Calculations on gaseous Rh(EtCp)2 (name: bis(ethylcyclopentadienyl)rhodium) with ωB97M-V//ωB97X-D3(BJ) (remark: not checked against measurements) yield a vertical ionization energy of 4.81 eV and an adiabatic ionization energy of 4.60 eV.

With r2SCAN-D4//ωB97X-D3(BJ), we obtain for gaseous Nb(NtBu)Br2 (name: dibromo(tert-butylimido)niobium) (remark: not checked against measurements) a vertical ionization energy of 7.78 eV, an adiabatic ionization energy of 7.38 eV, a vertical electron affinity of 1.40 eV, an adiabatic electron affinity of 1.71 eV and an anion vertical detachment energy of 1.90 eV.

Calculations on gaseous PCl2(OtBu) (name: (tert-butoxy)dichlorophosphine) with ωB97M-V//ωB97X-D3(BJ) (remark: not checked against measurements) yield a vertical ionization energy of 9.73 eV, an adiabatic ionization energy of 8.85 eV, an adiabatic electron affinity of 0.91 eV and an anion vertical detachment energy of 3.16 eV.

Calculations on gaseous Sb(vinyl)Cl2 (name: dichloro(vinyl)antimony) with r2SCAN-D4//ωB97X-D3(BJ) (remark: not checked against measurements) yield a vertical ionization energy of 9.41 eV, an adiabatic ionization energy of 9.08 eV, a vertical electron affinity of 0.34 eV, an adiabatic electron affinity of 1.84 eV and an anion vertical detachment energy of 3.21 eV.

Calculations on gaseous Ru(OH)4 (name: tetrahydroxoruthenium) with r2SCAN-D4//ωB97X-D3(BJ) (remark: not checked against measurements) yield a vertical ionization energy of 8.59 eV, an adiabatic ionization energy of 8.21 eV, a vertical electron affinity of 0.47 eV, an adiabatic electron affinity of 2.47 eV and an anion vertical detachment energy of 2.64 eV.

Calculations on gaseous InMe(OEt) (name: ethoxo(methyl)indium) with ωB97M-V//ωB97X-D3(BJ) (remark: not checked against measurements) yield a vertical ionization energy of 7.45 eV, an adiabatic ionization energy of 6.39 eV, a vertical electron affinity of 1.35 eV, an adiabatic electron affinity of 1.77 eV and an anion vertical detachment energy of 2.09 eV.

With CCSD(T)//ωB97X-D3(BJ), we obtain for gaseous Se(NH2) (name: amidoselenium) (remark: not checked against measurements) a vertical ionization energy of 8.54 eV, an adiabatic ionization energy of 8.48 eV, a vertical electron affinity of 0.89 eV, an adiabatic electron affinity of 1.41 eV and an anion vertical detachment energy of 1.64 eV.

Calculations on gaseous Ta(NtBu)Br3 (name: tribromo(tert-butylimido)tantalum) with PBE0-D3(BJ)//ωB97X-D3(BJ) (remark: not checked against measurements) yield a vertical ionization energy of 9.16 eV, an adiabatic ionization energy of 8.78 eV, a vertical electron affinity of 1.01 eV, an adiabatic electron affinity of 1.32 eV and an anion vertical detachment energy of 1.79 eV.